When a Si interstitial in 4H-silicon carbide (4H polytype, charge +1, spin 1/2, about C1 symmetry, nucleus: Si with 4 C at 1.82 to 2.02 Å and 1 Si at 2.36 Å, with the most spin) is calculated with DD-PBE0 on HSE06 geometries (remark: this charge is never the stable one; probably depends on the cell's size; sensitive to the k-mesh), the atomic spin population (Voronoi partitioning) is 0.067 electrons. When Cu at a substitutional site in germanium (Ge) (at the measured lattice, charge -2, spin 1/2, about Cs symmetry, nucleus: Ge with 1 Cu at 2.30 Å and 3 Ge at 2.43 to 2.47 Å, 3.73 Å from the atom with the most spin, mean of 2 alike) is calculated with DD-PBE0 on HSE06 geometries (remark: probably depends on the cell's size; sensitive to the k-mesh), the atomic spin population (Voronoi partitioning) is 0.039 electrons. When the Mg–S complex (Mg_Hf–S_O) in monoclinic hafnium oxide in P2₁/c (charge -1, spin 1/2, on the O site with 3 Hf at a mean 2.08 Å, about C1 symmetry, nucleus: Hf with 6 O at 2.04 to 2.23 Å and 1 S at 2.75 Å, 2.75 Å from the atom with the most spin) is calculated with DD-PBE0 on HSE06 geometries (remark: this charge is never the stable one), the atomic spin population (Voronoi partitioning) is 0.050 electrons. We ran r²SCAN on HSE06 geometries on the Al–Te complex (Al_Si–Te_Si) in silicon (Si) (charge 0, spin 1/2, about C3v symmetry, nucleus: Si with 4 Si at 2.36 Å, 4.26 Å from the atom with the most spin, mean of 3 alike) (remark: the cell is far too small for this state) and found that its atomic spin population (Voronoi partitioning) is 0.003 electrons. We ran hybrid DFT (HSE06) on the Ge–O complex (Ge_Y–Oᵢ) in cubic yttrium oxide (charge +2, spin 1/2, on the Y site with 6 O at a mean 2.28 Å, about C1 symmetry, nucleus: Y with 6 O at 2.21 to 2.41 Å, 2.33 Å from the atom with the most spin) and found that its atomic spin population (Voronoi partitioning) is -0.006 electrons, its spin-up minus spin-down s occupation in the atom's PAW sphere is -0.001 electrons, its atomic p spin population ρp (PAW sphere) is -0.004 electrons and its d-projected spin magnetization within the atom's PAW sphere is -0.007 electrons. When the O–Zn complex (O_P–Zn_Ga) in gallium phosphide (GaP) (charge -1, spin 1/2, about Cs symmetry, nucleus: Ga with 4 P at 2.35 to 2.37 Å, 3.92 Å from the atom with the most spin, mean of 2 alike) is calculated with PBEsol on HSE06 geometries (remark: this charge is never the stable one), the atomic spin population (Voronoi partitioning) is 0.025 electrons. We ran DD-PBE0 on HSE06 geometries on Mn on La's site in hexagonal La2O3 in P-3m1 (charge -1, spin 5/2, about C3v symmetry, nucleus: La with 7 O at 2.39 to 2.73 Å, 5.83 Å from the atom with the most spin, mean of 3 alike) and found that its atomic spin population (Voronoi partitioning) is 0.001 electrons. When the C–vacancy complex (C_P–V_P) in indium phosphide (InP) (charge +1, spin 1/2, about Cs symmetry, nucleus: In with 4 P at 2.55 to 2.60 Å, 8.4 Å from the atom with the most spin, mean of 2 alike) is calculated with PBEsol on HSE06 geometries (remark: this charge is never the stable one), the atomic spin population (Voronoi partitioning) is 0.005 electrons. We ran r²SCAN on HSE06 geometries on the P–Ti complex (P_Si–Ti_Si) in beta-silicon nitride (charge -2, spin 1/2, about C1 symmetry, nucleus: Si with 4 N at 1.67 to 1.77 Å, 2.96 Å from the atom with the most spin) and found that its atomic spin population (Voronoi partitioning) is 0.005 electrons. When a Ta-for-Al substitution in corundum (alumina) (charge +1, spin 1/2, about C1 symmetry, nucleus: Ta with 6 O at 1.91 to 2.09 Å, part of the defect and with the most spin) is calculated with DD-PBE0 on HSE06 geometries, the atomic spin population (Voronoi partitioning) is 0.725 electrons. When an Os-for-Si substitution in α-quartz silica in P3₂21 (charge +2, spin 1, about C2 symmetry, nucleus: Si with 4 O at 1.58 to 1.72 Å, 3.27 Å from the atom with the most spin, mean of 2 alike) is calculated with DD-PBE0 on HSE06 geometries (remark: the ground state is unsure), the atomic spin population (Voronoi partitioning) is 0.004 electrons. We ran r²SCAN on HSE06 geometries on the B–H complex (B_Si–Hᵢ) in hafnon (hafnium silicate) (charge -1, spin 1/2, about C1 symmetry, nucleus: Hf with 8 O at 2.10 to 2.35 Å, 3.41 Å from the atom with the most spin) (remark: this charge is never the stable one) and found that its atomic spin population (Voronoi partitioning) is 0.021 electrons. When the Sn–vacancy complex (Sn_Ge–V_Si) in zinc-blende SiGe (an ordered alloy, charge 0, spin 1, about C3v symmetry, nucleus: Si with 4 Ge at 2.40 Å, 5.99 Å from the atom with the most spin, mean of 6 alike) is calculated with DD-PBE0 on HSE06 geometries (remark: the ground state is unsure; probably depends on the cell's size), the atomic spin population (Voronoi partitioning) is 0.012 electrons. We ran PBEsol on HSE06 geometries on the Al–H complex (Al_Zr–Hᵢ) in monoclinic zirconia (charge -1, spin 1/2, about C1 symmetry, nucleus: Zr with 7 O at 2.03 to 2.31 Å, 3.92 Å from the atom with the most spin) (remark: this charge is never the stable one) and found that its atomic spin population (Voronoi partitioning) is 0.039 electrons. When Au at a substitutional site in cubic diamond (carbon) (charge -1, spin 1, about C3v symmetry, nucleus: C with 4 C at 1.50 to 1.57 Å, 2.57 Å from the atom with the most spin, mean of 6 alike) is calculated with r²SCAN on HSE06 geometries, the atomic spin population (Voronoi partitioning) is 0.006 electrons. When the Mn–vacancy complex (Mn_Ga–V_Ga) in gallium nitride (GaN) (charge 0, spin 5/2, about Cs symmetry, nucleus: Mn with 4 N at 1.72 to 1.98 Å, part of the defect and with the most spin) is calculated with PBEsol on HSE06 geometries (remark: may be spin-contaminated; not a gapped ground state in this method), the atomic spin population (Voronoi partitioning) is 2.724 electrons.